DFT results

crystal	symmetry	system	theory	remark	result
alpha-Al2O3	R-3c	Re on Al's site, in its lowest form at each charge	HSE06	the supercell may bias an open shell's anisotropy; not checked against measurements	hydrostatic strain-induced shift in formation energy for charge state q = -1 at ΔV/V = -1.5%, with EF at the valence band maximum 248 meV; hydrostatic strain-induced shift in formation energy for charge state q = -1 at ΔV/V = +1.5%, with EF at the valence band maximum -240 meV; ΔE_form (-2% biaxial strain, (001) plane, q = -1, EF at VBM) 385 meV; ΔE_form (+2% biaxial strain, (001) plane, q = -1, EF at VBM) -737 meV; formation energy at -1% strain under [100] uniaxial stress relative to the unstrained crystal, charge state -1, energetically most favourable orientation, Fermi level at the valence band maximum 67 meV; formation energy at +1% strain under [100] uniaxial stress relative to the unstrained crystal, charge state -1, energetically most favourable orientation, Fermi level at the valence band maximum -127 meV
InP	-	substitutional Ag impurity at the In site (Ag_In), most stable configuration of each charge state	HSE06	-	hydrostatic strain-induced shift in formation energy for charge state q = -2 at ΔV/V = -1.5%, with EF at the valence band maximum -24 meV; hydrostatic strain-induced shift in formation energy for charge state q = -2 at ΔV/V = +1.5%, with EF at the valence band maximum 19 meV; strain-induced change in formation energy of the defect in charge state -2 with the Fermi level at the valence band maximum, most favourable orientation, (001) biaxial strain of -2% -189 meV; strain-induced change in formation energy of the defect in charge state -2 with the Fermi level at the valence band maximum, most favourable orientation, (001) biaxial strain of +2% -238 meV; formation energy at -1% strain under [110] uniaxial stress relative to the unstrained crystal, charge state -2, energetically most favourable orientation, Fermi level at the valence band maximum -111 meV; formation energy at +1% strain under [110] uniaxial stress relative to the unstrained crystal, charge state -2, energetically most favourable orientation, Fermi level at the valence band maximum -59 meV
AlN	-	Zr–Zr complex (Zr_Al–Zr_Al), most stable configuration of each charge state	HSE06	the spin is unsure; not checked against measurements	formation energy change ΔE_form of the defect in charge state 0 for a -1.5% hydrostatic change in cell volume 359 meV; formation energy change ΔE_form of the defect in charge state 0 for a +1.5% hydrostatic change in cell volume -349 meV; E_form(ε_biax = -2%) − E_form(ε_biax = 0), (001) plane, q = 0 1098 meV; E_form(ε_biax = +2%) − E_form(ε_biax = 0), (001) plane, q = 0 -1067 meV; ΔE_form (-1% strain, uniaxial stress ∥ [100], q = 0, most stable orientation) 188 meV; ΔE_form (+1% strain, uniaxial stress ∥ [100], q = 0, most stable orientation) -200 meV
Si	-	Al–Te complex (Al_Si–Te_Si), most stable configuration of each charge state	HSE06	-	formation energy change ΔE_form of the defect in charge state 0 for a -1.5% hydrostatic change in cell volume 146 meV; formation energy change ΔE_form of the defect in charge state 0 for a +1.5% hydrostatic change in cell volume -145 meV; ΔE_form (-1% strain, uniaxial stress ∥ [110], q = 0, most stable orientation) 33 meV; ΔE_form (+1% strain, uniaxial stress ∥ [110], q = 0, most stable orientation) -94 meV
ZnO	-	substitutional Ir impurity at the Zn site (Ir_Zn), most stable configuration of each charge state	HSE06	not checked against measurements	hydrostatic strain-induced shift in formation energy for charge state q = +3 at ΔV/V = -1.5%, with EF at the valence band maximum 238 meV; hydrostatic strain-induced shift in formation energy for charge state q = +3 at ΔV/V = +1.5%, with EF at the valence band maximum -239 meV; ΔE_form (-2% biaxial strain, (001) plane, q = +3, EF at VBM) 484 meV; ΔE_form (+2% biaxial strain, (001) plane, q = +3, EF at VBM) -551 meV; formation energy at -1% strain under [100] uniaxial stress relative to the unstrained crystal, charge state +3, energetically most favourable orientation, Fermi level at the valence band maximum 121 meV; formation energy at +1% strain under [100] uniaxial stress relative to the unstrained crystal, charge state +3, energetically most favourable orientation, Fermi level at the valence band maximum -26 meV
hexagonal La2O3	-	F–Hf complex (F_O–Hf_La), most stable configuration of each charge state	HSE06	the supercell may bias an open shell's anisotropy; unreliable, as a carrier is only weakly bound; not checked against measurements	hydrostatic strain-induced shift in formation energy for charge state q = +1 at ΔV/V = -1.5%, with EF at the valence band maximum -20 meV; hydrostatic strain-induced shift in formation energy for charge state q = +1 at ΔV/V = +1.5%, with EF at the valence band maximum 1 meV; ΔE_form (-2% biaxial strain, (001) plane, q = +1, EF at VBM) -48 meV; ΔE_form (+2% biaxial strain, (001) plane, q = +1, EF at VBM) 96 meV; formation energy at -1% strain under [100] uniaxial stress relative to the unstrained crystal, charge state +1, energetically most favourable orientation, Fermi level at the valence band maximum -9 meV; formation energy at +1% strain under [100] uniaxial stress relative to the unstrained crystal, charge state +1, energetically most favourable orientation, Fermi level at the valence band maximum -37 meV
cubic CaF2	-	Na–vacancy complex (Na_Ca–V_F), most stable configuration of each charge state	HSE06	the supercell may bias an open shell's anisotropy; not checked against measurements	hydrostatic strain-induced shift in formation energy for charge state q = +1 at ΔV/V = -1.5%, with EF at the valence band maximum 10 meV; hydrostatic strain-induced shift in formation energy for charge state q = +1 at ΔV/V = +1.5%, with EF at the valence band maximum -18 meV; strain-induced change in formation energy of the defect in charge state +1 with the Fermi level at the valence band maximum, most favourable orientation, (001) biaxial strain of -2% 0 meV; strain-induced change in formation energy of the defect in charge state +1 with the Fermi level at the valence band maximum, most favourable orientation, (001) biaxial strain of +2% -40 meV; formation energy at -1% strain under [110] uniaxial stress relative to the unstrained crystal, charge state +1, energetically most favourable orientation, Fermi level at the valence band maximum -7 meV; formation energy at +1% strain under [110] uniaxial stress relative to the unstrained crystal, charge state +1, energetically most favourable orientation, Fermi level at the valence band maximum -7 meV
alpha-quartz SiO2	P3221	Al–As complex (Al_Si–As_Si), most stable configuration of each charge state	HSE06	the supercell may bias an open shell's anisotropy; not checked against measurements	hydrostatic strain-induced shift in formation energy for charge state q = +1 at ΔV/V = -1.5%, with EF at the valence band maximum 7 meV; hydrostatic strain-induced shift in formation energy for charge state q = +1 at ΔV/V = +1.5%, with EF at the valence band maximum -1 meV; ΔE_form (-2% biaxial strain, (001) plane, q = +1, EF at VBM) -2 meV; ΔE_form (+2% biaxial strain, (001) plane, q = +1, EF at VBM) 24 meV; formation energy at -1% strain under [100] uniaxial stress relative to the unstrained crystal, charge state +1, energetically most favourable orientation, Fermi level at the valence band maximum -12 meV; formation energy at +1% strain under [100] uniaxial stress relative to the unstrained crystal, charge state +1, energetically most favourable orientation, Fermi level at the valence band maximum 3 meV
zinc-blende ZnS	F-43m	Al on Zn's site next to a vacancy of S, in its lowest form at each charge	HSE06	not checked against measurements	hydrostatic strain-induced shift in formation energy for charge state q = -1 at ΔV/V = -1.5%, with EF at the valence band maximum -137 meV; hydrostatic strain-induced shift in formation energy for charge state q = -1 at ΔV/V = +1.5%, with EF at the valence band maximum 113 meV; strain-induced change in formation energy of the defect in charge state -1 with the Fermi level at the valence band maximum, most favourable orientation, (001) biaxial strain of -2% -455 meV; strain-induced change in formation energy of the defect in charge state -1 with the Fermi level at the valence band maximum, most favourable orientation, (001) biaxial strain of +2% -68 meV; formation energy at -1% strain under [110] uniaxial stress relative to the unstrained crystal, charge state -1, energetically most favourable orientation, Fermi level at the valence band maximum -138 meV; formation energy at +1% strain under [110] uniaxial stress relative to the unstrained crystal, charge state -1, energetically most favourable orientation, Fermi level at the valence band maximum -47 meV
ZrSiO4	I41/amd	P–vacancy complex (P_Si–V_Zr), most stable configuration of each charge state	HSE06	not checked against measurements	hydrostatic strain-induced shift in formation energy for charge state q = -3 at ΔV/V = -1.5%, with EF at the valence band maximum 169 meV; hydrostatic strain-induced shift in formation energy for charge state q = -3 at ΔV/V = +1.5%, with EF at the valence band maximum -213 meV; ΔE_form (-2% biaxial strain, (001) plane, q = -3, EF at VBM) 165 meV; ΔE_form (+2% biaxial strain, (001) plane, q = -3, EF at VBM) -431 meV; formation energy at -1% strain under [100] uniaxial stress relative to the unstrained crystal, charge state -3, energetically most favourable orientation, Fermi level at the valence band maximum 34 meV; formation energy at +1% strain under [100] uniaxial stress relative to the unstrained crystal, charge state -3, energetically most favourable orientation, Fermi level at the valence band maximum -111 meV
o-HfO2	Pca21	Y–H complex (Y_Hf–H_i), most stable configuration of each charge state	HSE06	not checked against measurements	formation energy change ΔE_form of the defect in charge state 0 for a -1.5% hydrostatic change in cell volume 165 meV; formation energy change ΔE_form of the defect in charge state 0 for a +1.5% hydrostatic change in cell volume -160 meV; E_form(ε_biax = -2%) − E_form(ε_biax = 0), (001) plane, q = 0 293 meV; E_form(ε_biax = +2%) − E_form(ε_biax = 0), (001) plane, q = 0 -254 meV; change in defect formation energy at -1% strain under uniaxial stress along [100], charge state 0 42 meV; change in defect formation energy at +1% strain under uniaxial stress along [100], charge state 0 -36 meV
cubic Y2O3	Ia-3	Ge on Y's site next to Ge on Y's site, in its lowest form at each charge	HSE06	not checked against measurements	formation energy change ΔE_form of the defect in charge state 0 for a -1.5% hydrostatic change in cell volume -83 meV; formation energy change ΔE_form of the defect in charge state 0 for a +1.5% hydrostatic change in cell volume 58 meV; change in defect formation energy at -2% biaxial strain in the (001) plane, most favorable orientation, charge state 0 -206 meV; change in defect formation energy at +2% biaxial strain in the (001) plane, most favorable orientation, charge state 0 0 meV; ΔE_form (-1% strain, uniaxial stress ∥ [110], q = 0, most stable orientation) -59 meV; ΔE_form (+1% strain, uniaxial stress ∥ [110], q = 0, most stable orientation) -17 meV
monoclinic ZrO2	P21/c	Cl on O's site next to Si on Zr's site, in its lowest form at each charge	HSE06	not checked against measurements	hydrostatic strain-induced shift in formation energy for charge state q = -1 at ΔV/V = -1.5%, with EF at the valence band maximum 94 meV; hydrostatic strain-induced shift in formation energy for charge state q = -1 at ΔV/V = +1.5%, with EF at the valence band maximum -89 meV; ΔE_form (-2% biaxial strain, (001) plane, q = -1, EF at VBM) 258 meV; ΔE_form (+2% biaxial strain, (001) plane, q = -1, EF at VBM) -253 meV; formation energy change ΔE_form at the VBM for defect charge -1 (uniaxial stress ∥ [100], -1% strain) 22 meV; formation energy change ΔE_form at the VBM for defect charge -1 (uniaxial stress ∥ [100], +1% strain) -22 meV
CdTe	-	tellurium divacancy (V_Te–V_Te), most stable configuration of each charge state	HSE06	not checked against measurements	formation energy change ΔE_form of the defect in charge state 0 for a -1.5% hydrostatic change in cell volume -137 meV; formation energy change ΔE_form of the defect in charge state 0 for a +1.5% hydrostatic change in cell volume 95 meV; change in defect formation energy at -2% biaxial strain in the (001) plane, most favorable orientation, charge state 0 -227 meV; change in defect formation energy at +2% biaxial strain in the (001) plane, most favorable orientation, charge state 0 31 meV; ΔE_form (-1% strain, uniaxial stress ∥ [110], q = 0, most stable orientation) -76 meV; ΔE_form (+1% strain, uniaxial stress ∥ [110], q = 0, most stable orientation) 3 meV
bixbyite In2O3	-	Ga–N complex (Ga_In–N_O), most stable configuration of each charge state	HSE06	not checked against measurements	hydrostatic strain-induced shift in formation energy for charge state q = -1 at ΔV/V = -1.5%, with EF at the valence band maximum -81 meV; hydrostatic strain-induced shift in formation energy for charge state q = -1 at ΔV/V = +1.5%, with EF at the valence band maximum 73 meV; strain-induced change in formation energy of the defect in charge state -1 with the Fermi level at the valence band maximum, most favourable orientation, (001) biaxial strain of -2% -154 meV; strain-induced change in formation energy of the defect in charge state -1 with the Fermi level at the valence band maximum, most favourable orientation, (001) biaxial strain of +2% 64 meV; formation energy at -1% strain under [110] uniaxial stress relative to the unstrained crystal, charge state -1, energetically most favourable orientation, Fermi level at the valence band maximum -35 meV; formation energy at +1% strain under [110] uniaxial stress relative to the unstrained crystal, charge state -1, energetically most favourable orientation, Fermi level at the valence band maximum 2 meV
cubic Sc2O3	-	Zr–Zr complex (Zr_Sc–Zr_Sc), most stable configuration of each charge state	HSE06	not checked against measurements	formation energy change ΔE_form of the defect in charge state 0 for a -1.5% hydrostatic change in cell volume 102 meV; formation energy change ΔE_form of the defect in charge state 0 for a +1.5% hydrostatic change in cell volume -98 meV; change in defect formation energy at -2% biaxial strain in the (001) plane, most favorable orientation, charge state 0 147 meV; change in defect formation energy at +2% biaxial strain in the (001) plane, most favorable orientation, charge state 0 -150 meV; ΔE_form (-1% strain, uniaxial stress ∥ [110], q = 0, most stable orientation) 14 meV; ΔE_form (+1% strain, uniaxial stress ∥ [110], q = 0, most stable orientation) -49 meV
MgO	-	Al–N complex (Al_Mg–N_O), most stable configuration of each charge state	HSE06	the supercell may bias an open shell's anisotropy; not checked against measurements	hydrostatic strain-induced shift in formation energy for charge state q = +1 at ΔV/V = -1.5%, with EF at the valence band maximum -11 meV; hydrostatic strain-induced shift in formation energy for charge state q = +1 at ΔV/V = +1.5%, with EF at the valence band maximum 11 meV; strain-induced change in formation energy of the defect in charge state +1 with the Fermi level at the valence band maximum, most favourable orientation, (001) biaxial strain of -2% 17 meV; strain-induced change in formation energy of the defect in charge state +1 with the Fermi level at the valence band maximum, most favourable orientation, (001) biaxial strain of +2% 28 meV; formation energy at -1% strain under [110] uniaxial stress relative to the unstrained crystal, charge state +1, energetically most favourable orientation, Fermi level at the valence band maximum -2 meV; formation energy at +1% strain under [110] uniaxial stress relative to the unstrained crystal, charge state +1, energetically most favourable orientation, Fermi level at the valence band maximum 16 meV
wurtzite GaN	P63mc	Al on Ga's site next to interstitial N, in its lowest form at each charge	HSE06	not checked against measurements	hydrostatic strain-induced shift in formation energy for charge state q = +1 at ΔV/V = -1.5%, with EF at the valence band maximum 204 meV; hydrostatic strain-induced shift in formation energy for charge state q = +1 at ΔV/V = +1.5%, with EF at the valence band maximum -198 meV; ΔE_form (-2% biaxial strain, (001) plane, q = +1, EF at VBM) 479 meV; ΔE_form (+2% biaxial strain, (001) plane, q = +1, EF at VBM) -340 meV; formation energy at -1% strain under [100] uniaxial stress relative to the unstrained crystal, charge state +1, energetically most favourable orientation, Fermi level at the valence band maximum 76 meV; formation energy at +1% strain under [100] uniaxial stress relative to the unstrained crystal, charge state +1, energetically most favourable orientation, Fermi level at the valence band maximum -67 meV
beta-Ga2O3	C2/m	Ti–Zn complex (Ti_Ga–Zn_Ga), most stable configuration of each charge state	HSE06	the supercell may bias an open shell's anisotropy; not checked against measurements	hydrostatic strain-induced shift in formation energy for charge state q = -1 at ΔV/V = -1.5%, with EF at the valence band maximum 109 meV; hydrostatic strain-induced shift in formation energy for charge state q = -1 at ΔV/V = +1.5%, with EF at the valence band maximum -109 meV; ΔE_form (-2% biaxial strain, (001) plane, q = -1, EF at VBM) 191 meV; formation energy change ΔE_form at the VBM for defect charge -1 (uniaxial stress ∥ [100], -1% strain) 19 meV; formation energy change ΔE_form at the VBM for defect charge -1 (uniaxial stress ∥ [100], +1% strain) -21 meV
CuAu-I ordered In0.5Ga0.5As	P-4m2	substitutional Cd impurity at the Ga site (Cd_Ga), atomically ordered alloy, global-minimum geometry for each charge state q	HSE06	not checked against measurements	hydrostatic strain-induced shift in formation energy for charge state q = -1 at ΔV/V = -1.5%, with EF at the valence band maximum 61 meV; hydrostatic strain-induced shift in formation energy for charge state q = -1 at ΔV/V = +1.5%, with EF at the valence band maximum -60 meV; ΔE_form (-2% biaxial strain, (001) plane, q = -1, EF at VBM) 33 meV; ΔE_form (+2% biaxial strain, (001) plane, q = -1, EF at VBM) -86 meV; ΔE_form (-1% strain, uniaxial stress ∥ [100] of tetragonal cell, q = -1, EF at VBM) -29 meV; ΔE_form (+1% strain, uniaxial stress ∥ [100] of tetragonal cell, q = -1, EF at VBM) -47 meV
GaSb	-	substitutional Co impurity at the Ga site (Co_Ga), most stable configuration of each charge state	HSE06	not checked against measurements	hydrostatic strain-induced shift in formation energy for charge state q = -1 at ΔV/V = -1.5%, with EF at the valence band maximum -21 meV; hydrostatic strain-induced shift in formation energy for charge state q = -1 at ΔV/V = +1.5%, with EF at the valence band maximum 18 meV; ΔE_form (-2% biaxial strain, (001) plane, q = -1, EF at VBM) -123 meV; ΔE_form (+2% biaxial strain, (001) plane, q = -1, EF at VBM) -120 meV; formation energy change ΔE_form at the VBM for defect charge -1 (uniaxial stress ∥ [110], -1% strain) -69 meV; formation energy change ΔE_form at the VBM for defect charge -1 (uniaxial stress ∥ [110], +1% strain) -28 meV
HfSiO4	I41/amd	N on O's site next to Y on Hf's site, in its lowest form at each charge	HSE06	the pair may not be bound; the supercell may bias an open shell's anisotropy; not checked against measurements	hydrostatic strain-induced shift in formation energy for charge state q = -1 at ΔV/V = -1.5%, with EF at the valence band maximum 253 meV; hydrostatic strain-induced shift in formation energy for charge state q = -1 at ΔV/V = +1.5%, with EF at the valence band maximum -251 meV; ΔE_form (-2% biaxial strain, (001) plane, q = -1, EF at VBM) 471 meV; ΔE_form (+2% biaxial strain, (001) plane, q = -1, EF at VBM) -430 meV; formation energy at -1% strain under [100] uniaxial stress relative to the unstrained crystal, charge state -1, energetically most favourable orientation, Fermi level at the valence band maximum 85 meV; formation energy at +1% strain under [100] uniaxial stress relative to the unstrained crystal, charge state -1, energetically most favourable orientation, Fermi level at the valence band maximum -128 meV
beta-Si3N4	-	Hf–Si complex (Hf_Si–Si_N), most stable configuration of each charge state	HSE06	the supercell may bias an open shell's anisotropy; not checked against measurements	hydrostatic strain-induced shift in formation energy for charge state q = -2 at ΔV/V = -1.5%, with EF at the valence band maximum 343 meV; hydrostatic strain-induced shift in formation energy for charge state q = -2 at ΔV/V = +1.5%, with EF at the valence band maximum -349 meV; ΔE_form (-2% biaxial strain, (001) plane, q = -2, EF at VBM) 713 meV; ΔE_form (+2% biaxial strain, (001) plane, q = -2, EF at VBM) -810 meV; formation energy at -1% strain under [100] uniaxial stress relative to the unstrained crystal, charge state -2, energetically most favourable orientation, Fermi level at the valence band maximum -40 meV; formation energy at +1% strain under [100] uniaxial stress relative to the unstrained crystal, charge state -2, energetically most favourable orientation, Fermi level at the valence band maximum -201 meV
GaAs	-	O–Sn complex (O_As–Sn_Ga), most stable configuration of each charge state	HSE06	the pair may not be bound	hydrostatic strain-induced shift in formation energy for charge state q = +2 at ΔV/V = -1.5%, with EF at the valence band maximum -2 meV; hydrostatic strain-induced shift in formation energy for charge state q = +2 at ΔV/V = +1.5%, with EF at the valence band maximum -1 meV; strain-induced change in formation energy of the defect in charge state +2 with the Fermi level at the valence band maximum, most favourable orientation, (001) biaxial strain of -2% 128 meV; strain-induced change in formation energy of the defect in charge state +2 with the Fermi level at the valence band maximum, most favourable orientation, (001) biaxial strain of +2% 251 meV; formation energy at -1% strain under [110] uniaxial stress relative to the unstrained crystal, charge state +2, energetically most favourable orientation, Fermi level at the valence band maximum 77 meV; formation energy at +1% strain under [110] uniaxial stress relative to the unstrained crystal, charge state +2, energetically most favourable orientation, Fermi level at the valence band maximum 27 meV
Ge	-	Bi–Ga complex (Bi_Ge–Ga_Ge), most stable configuration of each charge state	HSE06	-	formation energy change ΔE_form of the defect in charge state 0 for a -1.5% hydrostatic change in cell volume 112 meV; formation energy change ΔE_form of the defect in charge state 0 for a +1.5% hydrostatic change in cell volume -109 meV; change in defect formation energy at -2% biaxial strain in the (001) plane, most favorable orientation, charge state 0 193 meV; change in defect formation energy at +2% biaxial strain in the (001) plane, most favorable orientation, charge state 0 -192 meV; ΔE_form (-1% strain, uniaxial stress ∥ [110], q = 0, most stable orientation) 46 meV; ΔE_form (+1% strain, uniaxial stress ∥ [110], q = 0, most stable orientation) -48 meV
4H-SiC	-	Mg–Mg complex (Mg_Si–Mg_Si), most stable configuration of each charge state	HSE06	the spin is unsure; not checked against measurements	hydrostatic strain-induced shift in formation energy for charge state q = -1 at ΔV/V = -1.5%, with EF at the valence band maximum 332 meV; hydrostatic strain-induced shift in formation energy for charge state q = -1 at ΔV/V = +1.5%, with EF at the valence band maximum -331 meV; ΔE_form (-2% biaxial strain, (001) plane, q = -1, EF at VBM) 698 meV; ΔE_form (+2% biaxial strain, (001) plane, q = -1, EF at VBM) -974 meV; formation energy at -1% strain under [100] uniaxial stress relative to the unstrained crystal, charge state -1, energetically most favourable orientation, Fermi level at the valence band maximum 58 meV; formation energy at +1% strain under [100] uniaxial stress relative to the unstrained crystal, charge state -1, energetically most favourable orientation, Fermi level at the valence band maximum -233 meV
rhombohedral LaAlO3	R-3c	substitutional Mn impurity at the Al site (Mn_Al), most stable configuration of each charge state	HSE06	rough, as the host's stress is far from linear; the supercell may bias an open shell's anisotropy; not checked against measurements	hydrostatic strain-induced shift in formation energy for charge state q = -1 at ΔV/V = -1.5%, with EF at the valence band maximum 258 meV; hydrostatic strain-induced shift in formation energy for charge state q = -1 at ΔV/V = +1.5%, with EF at the valence band maximum -251 meV; ΔE_form (+2% biaxial strain, (001) plane, q = -1, EF at VBM) -670 meV; formation energy at -1% strain under [100] uniaxial stress relative to the unstrained crystal, charge state -1, energetically most favourable orientation, Fermi level at the valence band maximum -27 meV; formation energy at +1% strain under [100] uniaxial stress relative to the unstrained crystal, charge state -1, energetically most favourable orientation, Fermi level at the valence band maximum -105 meV
rock-salt TiC	-	substitutional Y impurity at the Ti site (Y_Ti)	PBEsol	not checked against measurements	ΔE^f (hydrostatic, ΔV/V0 = -1.5%) 260 meV; ΔE^f (hydrostatic, ΔV/V0 = +1.5%) -254 meV; formation energy relative to the unstrained crystal at -2% biaxial strain in the (001) plane 571 meV; formation energy relative to the unstrained crystal at +2% biaxial strain in the (001) plane -498 meV; ΔEf at -1% strain under uniaxial stress along [100] 113 meV; ΔEf at +1% strain under uniaxial stress along [100] -104 meV